Computed values

Crystal; Space group; Case; Theory; Remark; Average vF [10⁵ m/s]
tetragonal La2InSi; P4/mmm, No. 123; on the lattice of La2InGa; HSE06; doubtful; 4.224
tetragonal AuAgAl2; P4/mmm, No. 123; -; HSEsol; doubtful; 10.99
trigonal La2Au; P-3m1, No. 164; -; HSE06; doubtful; 3.016
tetragonal MgCuPd2; P4/mmm, No. 123; -; rSCAN; -; 7.955